Computed values

crystal & space group & case & theory & volume per atom [A^3/atom] \\
\hline
HfTiGe2 & Pmma & - & PBE & 17.6 \\
ScMgGe$_{2}$ & Amm2, No. 38 & biaxial ε$_{∥}$ = +1.6%, (001) plane & PBEsol & 19.3 \\